Compound; Space group; Theory; Remark; Highest optical phonon frequency at Γ [1/cm]
nickel disilicide; Fm-3m; DFT (LDA); without LO-TO splitting; 343